First-principles data

According to r²SCAN+rVV10, O-adsorbed Pt(111) (θ = 15.0 O/nm², initially adsorbate-free surface) (0.80 nm² cell) (remark: a rebuilt layer, which a real surface needn't reach; from a provisional projection; r2SCAN+rVV10's magnetism here may be an artefact) has a mean ICOHP of the intact back bonds to Pt before the modification (surface Pt bonded to 1 O of the added atoms) of -1.06 eV and a mean ICOHP of the intact back bonds to Pt after the modification (surface Pt bonded to 1 O of the added atoms) of -0.96 eV.